First-principles data

With r²SCAN+rVV10, we obtain for C15H18N2O3 [P21] a mean Bader charge (C) of 0.28 e, a mean Bader charge (H) of 0.13 e, a mean Bader charge (O) of -1.26 e and a mean Bader charge (N) of -1.33 e.
With r2SCAN meta-GGA, we obtain for Mg2MnNbN4 [P2/m] a mean Bader charge (Mg) of 1.72 e, a mean Bader charge (Mn) of 1.56 e, a mean Bader charge (Nb) of 2.38 e and a mean Bader charge (N) of -1.85 e.
With r2SCAN meta-GGA, we obtain for Sc3IrC4 [C2/m] a mean Bader charge (Sc) of 1.69 e, a mean Bader charge (Ir) of -0.32 e and a mean Bader charge (C) of -1.19 e.
Calculations on YPd3Al2 [P6/mmm] with r2SCAN meta-GGA yield a mean Bader charge (Y) of 1.79 e, a mean Bader charge (Pd) of -1.68 e and a mean Bader charge (Al) of 1.62 e.